First-principles data

Crystal & Case & Functional & Remark & Adsorption energy E_ads (negative = bound) [eV] \\
\hline
SiH4 adsorbed on Si-terminated NbSi2(10-12) precovered with 9.1 Cl per nm² & 1.53 nm² cell & r2SCAN+rVV10//rev-vdW-DF2 & the same calculation in rev-vdW-DF2 missed its lab check on clean surfaces; the surface itself rearranges; an adsorbed state may be short-lived; the layer has a lower arrangement that the search missed; the search may have missed a lower arrangement of the layer; may include a further rebuilding of the surface & -0.25 \\
Co(CO)₄/CoAl(110) adsorption system (Al/Co-terminated, 3.3 C₂H₅/nm² preadsorbed) & simulation cell of 0.91 nm² in the surface plane & RPBE//rev-vdW-DF2 & the same calculation in rev-vdW-DF2 missed its lab check on clean surfaces; it may split as it lands & -2.10 \\